Br incorporated on the S sublattice (BrS) (site 5 of 6) in monoclinic Hf₃ZrS₆Se₂ in Cm, no. 8 (1-in-12 replacement) was studied in GGA-PBE, where its computed widest gap near the Fermi level equals 0.531 eV and its computed gap between filled and empty levels equals 0.000 eV.
Within r²SCAN, a 2D sheet of monoclinic SnGeSe₄ in C2/m, no. 12 (N = 2 layers) is found to have an electron affinity of 5.66 eV.
Mo incorporated on the W sublattice (MoW) (site 3 of 3) in orthorhombic NbW₃Se₈ in Pmm2, no. 25 (1-in-6 replacement) was studied in MACE-MPA-0 (machine-learned potential) (remark: doubtful: it includes the strain energy of another functional's geometry), where its substitution energy equals -0.32 eV.
Within r²SCAN, a neutral Ta vacancy defect (VTa) (site 1 of 2) in monoclinic Ta₂Mo₂AsP₃ in Cm, no. 8 (cell size N_atoms = 24) is found to have a density of states within about 0.4 eV of the Fermi level of 0.352 states/eV per atom.
Within r²SCAN, Ga substituting for Al (next to 6 Al, 4 Cu and 4 Ru) in RuCu2Al3 in Pmma (1 in 12) is found to have a density of states within about 0.4 eV of the Fermi level of 0.294 states/eV per atom.
Sn incorporated on the Al sublattice (SnAl) (next to 8 Al and 4 Cu) in triclinic Cu₂Al₅ in P-1, no. 2 (1-in-25 replacement) was studied in DFT-LDA, where its substitution energy equals 1.02 eV.
monoclinic InGa₂Al₃N₆ in Cm, no. 8 was studied in r²SCAN, where its lattice constant a equals 11.79 Å, its lattice constant b equals 3.194 Å and its lattice constant c equals 7.596 Å.
a (11-20)-oriented theta-tantalum(III) nitride surface (d_slab = 5.9 Å) was studied in GGA-PBE, where its work function equals 4.38 eV. In the lab, TaN (phase not stated) shows a work function of 4.3 eV (film, approximate, gate metal).